DFT results

- (010)-oriented orthorhombic ordered In$_{0.2}$Al$_{0.8}$As$_{0.6}$Sb$_{0.4}$ surface in Imm2, no. 44, 8.4 Å film: HSE06 E$_{vac}$ − E$_{CBM}$ 3.93 eV
- SrCuS2 in Cmcm, (001) surface, 4.5 Å film: HSE06 E$_{vac}$ − E$_{CBM}$ 4.44 eV
- Cu2SnBr6, neutral Sn-on-Cu antisite in a sheet, 36-atom cell: HSE06 E$_{vac}$ − E$_{CBM}$ 5.40 eV
- (010)-oriented monoclinic Ga$_{3}$Al$_{2}$N$_{2}$P$_{3}$ surface in Cm, no. 8, 5.3 Å film: HSE06 E$_{vac}$ − E$_{CBM}$ 4.30 eV